* beta-Si$_3$N$_4$ (P6$_3$/m), (B$_{Si}$–O$_{i}$) defect complex: HSE06 (remark: B_Si–O_i can rearrange into a lower defect; the host may rearrange around O_i(-2)) complex binding energy (E$_F$ = E$_v$ + E$_g$/2, energy cost of separating the pair) -0.16 eV
* Ga1 N1, (Mg$_{Ga}$–Be$_{i}$) defect complex: r²SCAN complex binding energy ((Mg$_{Ga}$–Be$_{i}$) (q = +1) from Mg$_{Ga}$ (q = -1) + Be$_{i}$ (q = +2), energy cost of separating the pair) 1.24 eV
* ordered Hf$_{0.5}$Zr$_{0.5}$O$_2$ (Pc), (Mg$_{Hf}$–Sc$_{Hf}$) defect complex, an ordered alloy: HSE06 complex binding energy ((Mg$_{Hf}$–Sc$_{Hf}$) (q = -3) from Mg$_{Hf}$ (q = -2) + Sc$_{Hf}$ (q = -1), energy cost of separating the pair) -0.28 eV
* beta-Ga$_2$O$_3$ (C2/m), (N$_{O}$–V$_{Ga}$) defect complex: PBE0 (remark: N_O–v_Ga can rearrange into a lower defect; v_Ga can rearrange into a lower defect) complex binding energy ((N$_{O}$–V$_{Ga}$) (q = -3) from N$_{O}$ (q = 0) + V$_{Ga}$ (q = -3), energy cost of separating the pair) -0.16 eV
* theta-Al$_2$O$_3$ (C2/m), (Ga$_{Al}$–V$_{Al}$) defect complex: HSE06 (remark: Ga_Al–v_Al(-3) may not be converged; v_Al(-3) may not be converged) complex binding energy (E$_F$ = E$_v$ + E$_g$/2, energy cost of separating the pair) 0.13 eV, complex binding energy (n-type limit, E$_F$ = E$_c$, energy cost of separating the pair) 0.13 eV
* monoclinic HfO$_2$ (P2$_1$/c), (Sr$_{Hf}$–Y$_{Hf}$) defect complex: PBE0 (remark: the host may rearrange around Sr_Hf–Y_Hf(0); the host may rearrange around Sr_Hf(+1)) complex binding energy ((Sr$_{Hf}$–Y$_{Hf}$) (q = 0) from Sr$_{Hf}$ (q = +1) + Y$_{Hf}$ (q = -1), energy cost of separating the pair) 0.52 eV
* m-ZrO$_2$, (La$_{Zr}$–Ti$_{Zr}$) defect complex: HSE06 complex binding energy ((La$_{Zr}$–Ti$_{Zr}$) (q = 0) from La$_{Zr}$ (q = 0) + Ti$_{Zr}$ (q = 0), energy cost of separating the pair) 0.64 eV, complex binding energy ((La$_{Zr}$–Ti$_{Zr}$) (q = -1) from La$_{Zr}$ (q = -1) + Ti$_{Zr}$ (q = 0), energy cost of separating the pair) 0.39 eV, complex binding energy ((La$_{Zr}$–Ti$_{Zr}$) (q = -2) from La$_{Zr}$ (q = -1) + Ti$_{Zr}$ (q = -1), energy cost of separating the pair) 0.01 eV
* rhombohedral LaAlO3 (R-3c), N on O's site next to a vacancy of Al: HSE06 complex binding energy ((N$_{O}$–V$_{Al}$) (q = +1) from N$_{O}$ (q = +3) + V$_{Al}$ (q = -2), energy cost of separating the pair) 5.37 eV, complex binding energy ((N$_{O}$–V$_{Al}$) (q = -3) from N$_{O}$ (q = 0) + V$_{Al}$ (q = -3), energy cost of separating the pair) -0.10 eV, complex binding energy ((N$_{O}$–V$_{Al}$) (q = -4) from N$_{O}$ (q = -1) + V$_{Al}$ (q = -3), energy cost of separating the pair) -0.99 eV